Simulation summary

- MgNi3P2 (space group C2/m): DFT-PBEsol D_calc 5.88 g/cm^3, energy relative to competing phases -3 meV/atom, Fermi-level density of states 0.46 per eV per atom
- rhombohedral Fe6CoAl (space group No. 166): DFT (r2SCAN) D_calc 7.42 g/cm^3, energy relative to competing phases 31 meV/atom, E_coh 4.67 eV atom⁻¹, Fermi-level density of states 0.46 per eV per atom
- ThCr2Si2-type BaPd2As2: DFT (r2SCAN) D_calc 7.81 g/cm^3, energy relative to competing phases 24 meV/atom, E_coh 4.02 eV atom⁻¹, Fermi-level density of states 0.43 per eV per atom
- Ti5N4 (space group P-3m1): DFT (r2SCAN) D_calc 5.23 g/cm^3, energy relative to competing phases 34 meV/atom, E_coh 6.52 eV atom⁻¹, Fermi-level density of states 0.42 per eV per atom
- B1 yttrium monoselenide: r2SCAN+rVV10 D_calc 5.90 g/cm^3, E_coh 5.56 eV atom⁻¹, Fermi-level density of states 0.49 per eV per atom
- tetragonal Ta54F (space group No. 115), spin polarization neglected: DFT (r2SCAN) D_calc 16.48 g/cm^3, E_coh 7.85 eV atom⁻¹, Fermi-level density of states 1.143 per eV per atom
- monoclinic AgMnF4 (space group No. 14): DFT (r2SCAN) D_calc 5.09 g/cm^3, energy relative to competing phases -11 meV/atom, E_coh 3.91 eV atom⁻¹
- rhombohedral ErBi3O6 (space group No. 148): DFT (r2SCAN) D_calc 8.68 g/cm^3, energy relative to competing phases 68 meV/atom
- monoclinic Ca7Sn16ReO32 (space group No. 8): DFT (r2SCAN) D_calc 5.63 g/cm^3, energy relative to competing phases 161 meV/atom, E_coh 4.90 eV atom⁻¹
- BaZnIn (space group Pnma): r2SCAN+rVV10 D_calc 6.24 g/cm^3, energy relative to competing phases 48 meV/atom, E_coh 2.61 eV atom⁻¹, Fermi-level density of states 0.74 per eV per atom
- orthorhombic Dy3MoO7 (space group No. 20): DFT (r2SCAN) D_calc 8.05 g/cm^3, energy relative to competing phases 39 meV/atom
- GeVTe6 (space group C2/m): DFT (r2SCAN) D_calc 5.93 g/cm^3, energy relative to competing phases 34 meV/atom, E_coh 2.96 eV atom⁻¹